{"formula": "a-HfO2 with an OH site density of 6.7 sites/nm²", "case": "reaction C8H11O3Si* + H2O → C8H12O3Si + OH* at a full inhibitor layer of trimethoxy(phenyl)silane (bound by SiPh(OMe)3 + H* → SiC8H11O2* + CH4O; 2.5 per nm²), cell footprint 1.19 nm²", "xc": "HSE06-D3(BJ)//r²SCAN+rVV10", "remark": "r2SCAN+rVV10 missed its lab check on layers' densities and losses; one patch of a glass that a learned potential made", "reaction energy before product desorption, relative to the separated reactants [eV]": 0.44, "reaction energy between isolated reactants and isolated products [eV]": 1.16, "desorption energy E_des of the gas-phase product [eV]": 0.72}
{"formula": "bare TiN(100)", "case": "reaction NiCp2 → C10H9Ni* + H* (by C-H scission, with the H going to the surface's N; NiCp2 = bis(cyclopentadienyl)nickel), 1.16 nm² cell", "xc": "r²SCAN+rVV10", "remark": "this method missed its lab check on barriers; a higher saddle may lie on the way; a lower path may exist", "E_TS relative to the separated reactants [eV]": -0.45}
{"formula": "bare W(110)", "case": "reaction [C6H5N]H* + Ta(NtBu)(NMe2)3 → [C6H5N]Ta(NtBu)(NMe2)2* + HNMe2 (Ta(NtBu)(NMe2)3 = (tert-butylimido)tris(dimethylamido)tantalum) at a full inhibitor layer of aniline (bound by aniline → C6H6N* + ½ H2; 2.7 per nm²), less one molecule per cell,, 1.48 nm² cell, gas at 10 Pa", "xc": "transition-state theory on optB88-vdW//r²SCAN+rVV10", "remark": "not checked against measurements; from a constrained structure, not a true saddle; its electronic state is in doubt; with estimated vibrations", "log10 of the net rate per site in s⁻¹ at 150 °C, ignoring competing reactions": 0.5, "log10 of the net rate per site in s⁻¹ at 250 °C, ignoring competing reactions": -0.9, "log10 of the net rate per site in s⁻¹ at 350 °C, ignoring competing reactions": -1.8}
{"formula": "(101) face of α-cristobalite (SiO2) bearing 4.9 single silanol groups per square nanometer", "case": "reaction O-H* + HfCp(NMe2)3 → O-Hf(NMe2)3* + CpH (with further changes of bonds; HfCp(NMe2)3 = (cyclopentadienyl)tris(dimethylamido)hafnium), cell footprint 1.63 nm²", "xc": "optB88-vdW//r²SCAN+rVV10", "remark": "not checked against measurements; other bonds change too", "reaction energy between isolated reactants and isolated products [eV]": -2.26}